Simulation summary

Within r²SCAN, zirconium manganese iron phosphide (ZrMnFeP2) (space group I-4m2, no. 119) is found to have a small-sphere absorption in water over the 400–700 nm range of 13 μm²/μm³ and a small-sphere absorption in water over the 700–1350 nm range of 7.0 μm²/μm³. Within r²SCAN, the Zr-Pd-Al compound ZrPdAl (space group P63/mmc, no. 194) is found to have a small-sphere absorption in water over the 400–700 nm range of 15 μm²/μm³ and a small-sphere absorption in water over the 700–1350 nm range of 4.3 μm²/μm³. lanthanum nickel nitride (LaNiN) (space group P42/mmc, no. 131) was studied in r²SCAN, where its small-sphere absorption in water over the 400–700 nm range equals 19 μm²/μm³ and its small-sphere absorption in water over the 700–1350 nm range equals 6.1 μm²/μm³. calcium copper tin arsenide (Ca2Cu4SnAs3) (space group P-4m2, no. 115) was studied in r²SCAN, where its small-sphere absorption in water over the 400–700 nm range equals 15 μm²/μm³ and its small-sphere absorption in water over the 700–1350 nm range equals 7.9 μm²/μm³. Within r²SCAN, the Dy-Pt-Sn compound DyPtSn (space group P-62m, no. 189) is found to have a small-sphere absorption in water over the 400–700 nm range of 12 μm²/μm³ and a small-sphere absorption in water over the 700–1350 nm range of 3.0 μm²/μm³. Within r²SCAN, calcium palladium antimonide (CaPd5Sb3) (space group Cmcm, no. 63) is found to have a small-sphere absorption in water over the 400–700 nm range of 25 μm²/μm³ and a small-sphere absorption in water over the 700–1350 nm range of 5.3 μm²/μm³. Zr2BiSb (space group P63/mmc) was studied in r2SCAN+rVV10, where its small-sphere absorption in water over the 400–700 nm range equals 13 μm²/μm³ and its small-sphere absorption in water over the 700–1350 nm range equals 5.5 μm²/μm³. Within r²SCAN, niobium aluminum carbide (Nb4AlC3) (space group P63/mmc, no. 194) is found to have a small-sphere absorption in water over the 400–700 nm range of 9.5 μm²/μm³ and a small-sphere absorption in water over the 700–1350 nm range of 2.5 μm²/μm³. Within r²SCAN, Au4Zn3 (space group I4/mmm) is found to have a small-sphere absorption in water over the 400–700 nm range of 23 μm²/μm³ and a small-sphere absorption in water over the 700–1350 nm range of 1.6 μm²/μm³. CaNi2GeSi (space group I4mm, no. 107) was studied in r²SCAN, where its small-sphere absorption in water over the 400–700 nm range equals 24 μm²/μm³ and its small-sphere absorption in water over the 700–1350 nm range equals 7.6 μm²/μm³. La2Sc2CSb2 (space group I4/mmm, no. 139) was studied in r²SCAN, where its small-sphere absorption in water over the 400–700 nm range equals 13 μm²/μm³ and its small-sphere absorption in water over the 700–1350 nm range equals 9.7 μm²/μm³. Within r²SCAN, calcium gold germanide (Ca4Au3Ge) (space group Pmm2, no. 25) is found to have a small-sphere absorption in water over the 400–700 nm range of 29 μm²/μm³ and a small-sphere absorption in water over the 700–1350 nm range of 7.5 μm²/μm³.